Simulation summary

## α-gallium nitride, defect pair of a tin-for-gallium substitution and the nitrogen self-interstitial, ground-state structure at each charge state q
DD-r2SCAN results
remark: the pair may not be bound; not checked against measurements
lowest principal value of the elastic dipole tensor for q = +1, E_F = E_VBM (positive = expansive): 17.3 eV
middle principal elastic dipole moment at charge +1, Fermi level at VBM (sign convention: positive expands the crystal): 21.7 eV
P_max(q = +1, E_F = E_VBM), largest eigenvalue of the elastic dipole tensor (positive = expansion): 33.4 eV

## HfN (space group Fm-3m), Be migration by the vacancy mechanism, on N's site, paired with a vacancy of N
optB86b-vdW on r2SCAN geometries results
remark: the same calculation in r2SCAN missed its lab check
activation energy of diffusion at a fixed vacancy concentration: 3.73 eV

## hydroxylated α-Al2O3(0001), with 15.3 bridging OH per nm², reaction O-AlEt2* + H2O2 → O-AlEt(OEt)* + H2O (oxidant's insertion; following O-H* + AlEt3 → O-AlEt2* + C2H6; the grafted Al is bonded to one O and one OH of the surface), 1.37 nm² cell
transition-state theory on r2SCAN+rVV10 results
remark: not checked against measurements
log10 of the rate coefficient in s⁻¹ for crossing the barrier out of the adsorbed state at 100 °C: 8.3
log10 of the rate coefficient in s⁻¹ for crossing the barrier out of the adsorbed state at 200 °C: 9.1
log10 of the rate coefficient in s⁻¹ for crossing the barrier out of the adsorbed state at 300 °C: 9.7
log10 of the rate coefficient in s⁻¹ for crossing the barrier out of the adsorbed state at 400 °C: 10.1

## V_Ge near the HfO₂/Ge(001) interface, 3.2 Å into the germanium beneath its HfO₂-covered top (001) surface (interface 1), position bonded to 4 Ge
HISS results
remark: one site in one model; includes a wider rearrangement of the stack; not converged with the cell's size; an unsure charge correction; the same calculation in HSE06 missed its lab check
effective correlation energy U for defect charge q = 0: -0.61 eV

## amorphous Ga-Zn oxide (Ga:Zn = 1:5), Zn atom (with a share of the trapped electrons; neighbours O at 1.92 and 2.05 Å; nearest metal Zn at 2.41 Å; 1.84 Å from the defect) at an O vacancy holding one H (charge -1; as H on metal; the missing O was bonded to 4 Zn; nearest metals Zn at 1.6 Å, Zn at 1.8 Å, Zn at 1.8 Å, Zn at 2.5 Å and Zn at 3.4 Å)
HSE06 on r2SCAN geometries results
remark: such values missed their lab check; a learned potential made the glass; metals trap two of the electrons, and in HSE06 such forms are almost never as stable as charge +1
QCC C_Q for Zn-67: 40.7 MHz
quadrupole asymmetry parameter η: 0.62

## Re_3 on clean rutile TiO₂(110), best structure from the search, no reaction with the substrate
rev-vdW-DF2 results
remark: the same calculation in r2SCAN+rVV10 missed its lab check; rests on an intact structure that is metastable against reacting with the surface; depends on the slab's thickness
binding energy per atom relative to isolated adatoms (positive = bound): 1.77 eV
binding energy of one atom to the rest of the adsorbed cluster, relative to an isolated adatom (positive if bound): 2.62 eV

## Ga3AlP4 (space group P-43m), Cu on Ga's site, an ordered alloy
r2SCAN with HSE06 band edges results
remark: this method missed its lab check
upper limit of the stable charge-state range: 0.00 e
lowest stable charge state: -2 e

## ferroelectric lithium tantalate (space group R3c), scandium-for-lithium substitution, Δμ_i = 0 for all elements, relative to the elemental phases
rev-vdW-DF2 with HSE06 band edges results
remark: not checked against measurements
formation energy with the Fermi level at midgap: -4.07 eV
favored charge state for the Fermi level at the gap center: 2 e

## gallium zinc oxide (amorphous, 5 Ga per 1 Zn), O atom (bonded to 2 Ga and 1 Zn; 2.85 Å from the defect) at an O vacancy (charge +2; the missing O was bonded to 3 Ga; nearest metals Ga at 2.2 Å, Ga at 2.5 Å, Ga at 2.6 Å, Ga at 3.1 Å and Zn at 3.1 Å)
HSE06 on r2SCAN geometries results
remark: such values missed their lab check; a learned potential made the glass
NQCC C_Q for ¹⁷O: 5.38 MHz

## indium zinc oxide (amorphous, 1 In per 3 Zn), In atom (with a share of the trapped electrons; neighbours O at 2.19, 2.27, 2.28 and 2.29 Å; nearest metal Zn at 2.55 Å; 2.57 Å from the defect) at interstitial H (charge -1; as a hydroxyl; nearest metals In at 2.6 Å, Zn at 2.7 Å, In at 2.7 Å, Zn at 2.9 Å and Zn at 2.9 Å)
r2SCAN results
remark: not checked against measurements; a learned potential made the glass; it may ionize in a larger cell; metals trap two of the electrons, and in HSE06 such forms are almost never as stable as charge +1; includes a lasting rearrangement of the glass; without the cell's charged background, about 0.2 eV higher per unit of positive charge; with the core hole its sign may differ
initial-state contribution to the In 1s binding energy shift from the average over In atoms in the defect-free film: 0.21 eV
initial-state In 1s core-level binding energy shift relative to the same atom in the defect-free structure: 0.06 eV

## gallium zinc oxide (amorphous, 2 Ga per 1 Zn), O atom (bonded to 3 Ga; 2.85 Å from the defect) at an O vacancy with one H 3.5 Å away (charge -1; as H on metal; the missing O was bonded to 2 Ga and 1 Zn; the metals nearest to the vacant site are Ga at 1.3 Å, Ga at 1.8 Å, Zn at 2.1 Å, Ga at 3.2 Å and Ga at 3.5 Å)
HSE06 on r2SCAN geometries results
remark: such values missed their lab check; a learned potential made the glass; metals trap two of the electrons
NQCC C_Q for ¹⁷O: 6.17 MHz

## SiO₂(101) (α-cristobalite, 4.9 single silanols/nm²), band of the O-H stretch of weakly hydrogen-bonded OH bonded to Hf and Si (one mode per cell) at the reacting site after the step Hf-O-H* + AlMe3 → Hf-O-AlMe2* + CH4 (earlier: HfCl4 binds at O-H and loses Cl as HCl, then H2O replaces the grafted group's Cl with OH, releasing HCl (three times)), 1.6 nm² surface cell
rev-vdW-DF2 results
remark: the product may have lower forms
mean length of the bonds involved in the stretch: 0.983 Å

## In_3 cluster supported on a MoTe₂ monolayer, most stable structure that is 3D or stands on the surface
r2SCAN+rVV10 results
shortest In-In distance in the cluster: 2.99 Å
shortest interatomic distance to Te in the surface: 3.18 Å
cluster net charge from Bader analysis: 0.44 e
net Hirshfeld spin moment of the cluster: 2.0 Bohr magnetons
adhesion energy from a single-point free-cluster reference at the supported geometry (positive if bound): 1.15 eV

## reactant complex of the gas-phase ligand exchange Ta((CH3)3CN)(N(CH3)2)3 + Al(CH3)3 → Ta((CH3)3CN)(N(CH3)2)2(CH3) + Al(N(CH3)2)(CH3)2, singlet state
PBE0-D3(BJ)//ωB97X-D3(BJ) results
remark: not checked against measurements
ΔH(298 K) relative to separated reactants: -94.1 kJ/mol

## ferroelectric orthorhombic ZrO₂ (space group Pca21) with 3.12% of the anion sites occupied by N and 3.12% by Cl, polar–spacer layer exchange pathway, uniform ferroelectric switching in a Zr₃₂O₆₀N₂Cl₂ supercell at zero stress
r2SCAN+rVV10 results
remark: not checked against measurements
activation barrier for ferroelectric switching: 73.9 meV per formula unit
relative energy of the reversed state (initial state = 0, dopants not redistributed): 71.4 meV per formula unit
spontaneous polarization P_s (half the switched charge along c): 41.0 μC/cm2

## H transfer to the surface (SiH₃CH₃* → SiH₂CH₃* + H*) on the Si-terminated (112) slab of tetragonal MoSi₂ with a preadsorbed Br layer of 6.5 atoms nm⁻², supercell area of 1.24 nm²
RPBE//rev-vdW-DF2 results
remark: the layer has a lower arrangement that the search missed; the surface itself rearranges; the layer rearranges into a higher form than its reference, and a lower one may exist; it binds differently on the clean surface
change in transition-state energy from the clean surface, with both energies relative to the gas: 1.57 eV